1. gaseous SF4Br⁻, singlet, anion of: bromotetrafluorosulfur: ωB97X-D3(BJ) zero-point vibrational energy 0.318 eV, lowest harmonic vibrational frequency 104 cm^-1, highest normal-mode frequency (harmonic) 839 cm^-1
2. gaseous W(CO)4(OH2)⁺, doublet, cation of: aquatetracarbonyltungsten: ωB97X-D3(BJ) zero-point vibrational energy 1.599 eV
3. gaseous Hf(OMe)3(SMe), name: (methanethiolato)trimethoxohafnium: ωB97X-D3(BJ) zero-point vibrational energy 4.453 eV
4. gaseous GaMe2(nBu)⁺, doublet, cation of: butyldimethylgallium: ωB97X-D3(BJ) zero-point vibrational energy 5.263 eV
5. gaseous HfCl3(StBu), name: (tert-butanethiolato)trichlorohafnium: ωB97X-D3(BJ) zero-point vibrational energy 3.492 eV
6. gaseous FeBr(CO)2⁻, triplet, anion of: bromodicarbonyliron: ωB97X-D3(BJ) zero-point vibrational energy 0.429 eV, lowest harmonic vibrational frequency 57 cm^-1, highest normal-mode frequency (harmonic) 2014 cm^-1
7. gaseous Ge(vinyl)2⁻, doublet, anion of: divinylgermanium: ωB97X-D3(BJ) zero-point vibrational energy 2.221 eV
8. gaseous B(GeH3)Cl2, name: dichloro(germyl)borane: ωB97X-D3(BJ) zero-point vibrational energy 0.817 eV, highest normal-mode frequency (harmonic) 2196 cm^-1
9. gaseous AuMe2, name: dimethylgold: ωB97X-D3(BJ) zero-point vibrational energy 1.921 eV
10. gaseous Si2Br6⁻, doublet, anion of: hexabromodisilane: ωB97X-D3(BJ) zero-point vibrational energy 0.218 eV, lowest harmonic vibrational frequency 8 cm^-1, highest normal-mode frequency (harmonic) 498 cm^-1
11. gaseous ReF3⁻, quartet, anion of: rhenium trifluoride: ωB97X-D3(BJ) zero-point vibrational energy 0.139 eV
12. gaseous TaCl4(NC4H8)⁻, doublet, anion of: tetrachloro(pyrrolidino)tantalum: ωB97X-D3(BJ) zero-point vibrational energy 3.385 eV
13. gaseous ZnCl(NSi2H6)⁻, doublet, anion of: chloro(disilylamido)zinc: ωB97X-D3(BJ) zero-point vibrational energy 1.551 eV
14. gaseous RhMe(CO)3, name: tricarbonyl(methyl)rhodium: ωB97X-D3(BJ) zero-point vibrational energy 1.655 eV
15. gaseous CH, name: methylidyne: ωB97X-D3(BJ) zero-point vibrational energy 0.178 eV, ω_harm 2874 cm^-1
16. gaseous WPhF5⁻, doublet, anion of: pentafluoro(phenyl)tungsten: ωB97X-D3(BJ) zero-point vibrational energy 2.747 eV
17. gaseous ZrOBr2⁺, doublet, cation of: dibromooxozirconium: ωB97X-D3(BJ) zero-point vibrational energy 0.123 eV
18. gaseous CoCl(CO)2⁻, doublet, anion of: dicarbonylchlorocobalt: ωB97X-D3(BJ) zero-point vibrational energy 0.438 eV, lowest harmonic vibrational frequency 60 cm^-1, highest normal-mode frequency (harmonic) 2040 cm^-1
19. gaseous SnH2, name: tin dihydride: ωB97X-D3(BJ) zero-point vibrational energy 0.271 eV
20. gaseous SbEt3⁺, doublet, cation of: triethylantimony: ωB97X-D3(BJ) zero-point vibrational energy 5.372 eV
21. gaseous RuI3, name: ruthenium triiodide: ωB97X-D3(BJ) zero-point vibrational energy 0.055 eV
22. gaseous MoCl(NH2)⁺, quartet, cation of: amidochloromolybdenum: ωB97X-D3(BJ) zero-point vibrational energy 0.716 eV, lowest harmonic vibrational frequency 116 cm^-1, highest normal-mode frequency (harmonic) 3565 cm^-1
23. gaseous YH2(NH2)⁻, doublet, anion of: amidodihydridoyttrium: ωB97X-D3(BJ) zero-point vibrational energy 0.849 eV, lowest harmonic vibrational frequency 88 cm^-1, highest normal-mode frequency (harmonic) 3621 cm^-1
24. gaseous InCl3(AsH3)⁺, doublet, in loosely held pieces, cation of: (arsine)trichloroindium: ωB97X-D3(BJ) (remark: DFT may falsely share the charge between the ion's pieces) zero-point vibrational energy 0.759 eV, lowest harmonic vibrational frequency 35 cm^-1, highest normal-mode frequency (harmonic) 2404 cm^-1
25. gaseous CuCp(NH3), name: ammine(cyclopentadienyl)copper: ωB97X-D3(BJ) zero-point vibrational energy 3.298 eV
26. gaseous SeH(tBu), name: (tert-butyl)hydridoselenium: ωB97X-D3(BJ) zero-point vibrational energy 3.548 eV
27. gaseous MoO2Cl2(NMe3)⁻, doublet, anion of: dichlorodioxo(trimethylamine)molybdenum: ωB97X-D3(BJ) zero-point vibrational energy 3.619 eV
28. gaseous BMe2Cl, name: chlorodimethylborane: ωB97X-D3(BJ) zero-point vibrational energy 2.141 eV
29. gaseous SiHEt⁺, doublet, cation of: ethylhydridosilicon: ωB97X-D3(BJ) zero-point vibrational energy 1.967 eV
30. gaseous SO2F⁻, singlet, anion of: fluorodioxosulfur: ωB97X-D3(BJ) zero-point vibrational energy 0.265 eV
31. gaseous Mo(C4H6)(CO)4, name: (butadiene)tetracarbonylmolybdenum: ωB97X-D3(BJ) zero-point vibrational energy 3.343 eV
32. gaseous NiCp2, name: bis(cyclopentadienyl)nickel: ωB97X-D3(BJ) zero-point vibrational energy 4.587 eV